Calculated properties

According to r2SCAN+rVV10, InGaSeS (space group No. 156) has a ⟨V_Bader⟩(In) of 22.5 Å3, a ⟨V_Bader⟩(Ga) of 17.3 Å3, a ⟨V_Bader⟩(Se) of 31.8 Å3 and a ⟨V_Bader⟩(S) of 29.8 Å3.
At the r²SCAN level, NiPtSn intermetallic (space group No. 11) shows a mean Bader charge on nickel atoms of -0.04 e, a mean Bader charge on platinum atoms of -0.79 e and a mean Bader charge on tin atoms of 0.83 e.
At the r²SCAN level, Sc2Ni3IrSn4 intermetallic (space group No. 115) shows a principal component of the electric field gradient at the scandium site of 0.98 ×10²¹ V/m², an EFG asymmetry parameter η at the Sc site of 0.43, an absolute value of the nuclear quadrupole coupling constant of scandium of 5.20 MHz and a highest ν_NQR(Sc) of 1.09 MHz.
According to r2SCAN+rVV10, C16H14O4S2 (space group No. 2) has an electron density-of-states effective mass of 9.5 m0, an electron effective density of states (Nc) at 300 K of 7.3e+20 cm^-3, an energy difference between the first and second conduction bands of 0.10 eV, an effective hole mass of 6.5 m0, a valence band DOS mass of 4.4 m0 and an effective density of states for holes at T = 300 K of 2.3e+20 cm^-3.